Computed values

## amorphous-phase In₂O₃, O atom (bonded to 3 In; 2.71 Å from the defect) at an O vacancy (charge 0; the missing O was bonded to 4 In; nearest metals In at 2.0 Å, In at 2.2 Å, In at 2.5 Å, In at 2.5 Å and In at 3.4 Å)
DFT (r2SCAN) results
remark: not checked against measurements; a learned potential made the glass; it may ionize in a larger cell; with the core hole its sign may differ
O 1s XPS binding energy shift (initial-state approximation) referenced to the mean of all O sites in the defect-free film: -0.37 eV
initial-state O 1s core-level binding energy shift relative to the same atom in the defect-free structure: 0.09 eV

## β-Mo₂N, clean (001) surface, ordered monolayer of the carboxylic acid C9H18O2 (R-COOH → RCOO* + ½ H2, R = octyl), 3.69 × 10¹⁴ molecules/cm², 2 per cell
optB88-vdW on rev-vdW-DF2 geometries results
remark: not checked against measurements; r2SCAN+rVV10's magnetism here may be an artefact; noisy by about 0.05 eV
WF of the uncoated surface: 4.15 eV